Simulation summary

r²SCAN predicts that Ca5Pd4Ag (P4/mmm) has a reflectivity (450 nm) of 55 %, a reflectivity (550 nm) of 65 %, a reflectivity (633 nm) of 76 % and a reflectivity (650 nm) of 77 %.
r²SCAN gives TaAl$_4$ (I4/m) a reflectivity (450 nm) of 60 %, a reflectivity (550 nm) of 57 %, a reflectivity (633 nm) of 56 % and a reflectivity (650 nm) of 56 %.